Calculated properties

## hydroxylated m-HfO2(-111) with terminal and bridging OH coverages of 2.3 and 2.3 nm⁻², O atom (in COS; bonded to C, and to Hf of the surface; accepting an H bond from O) of reacted COS (turned into CHO2S (with OH from the slab, on Hf)), coverage 0.76 per nm²
HSE06 ΔSCF on r2SCAN+rVV10 geometries results
remark: its lab check passed, but had no case like this; other products may be lower
BE(O 1s) relative to E_vac of the surface prior to adsorption (single-line experimental calibration): 537.51 eV
XPS chemical shift of O 1s from the substrate component: 2.32 eV